Simulation summary

Crystal	Symmetry	System	Method	Result
rhombohedral MgScCoNi₃	R3m, No. 160	-	PBEsol	E_mix (ref. MgScNi₄ and MgScCo₄, both F4̄3m) 27.03 meV/atom; ν (Hill average) 0.283; aggregate compressional wave velocity VP 6.165 km/s; transverse elastic wave velocity in the polycrystal 3.391 km/s; Debye temperature (elastic) 480.7 K
AuGe	P63/mmc	-	PBEsol	lowest zone-center optical phonon frequency (negative if imaginary) 42.39 cm⁻¹; phonon contribution to the basal-plane electrical resistivity at 300 K 20.40 μΩ-cm; ρc (phonon-limited, 300 K) 26.33 μΩ-cm; λ 0.963; mean free path of electrons at 300 K 4.775 nm
rhombohedral zinc selenide	R3m, No. 160	-	PET-OMat-S (machine-learned potential)	lowest zone-center optical phonon frequency (negative if imaginary) 43.18 cm⁻¹
tetragonal Ti₂Au₃Ag	P4mm, No. 99	in the Sc₂Au₃Ag lattice	PBEsol+DMFT	maximum PM-phase persistent d-shell moment 0.538 μ_B; largest instantaneous d-electron local moment 1.732 μ_B; quasiparticle mass renormalisation 1.587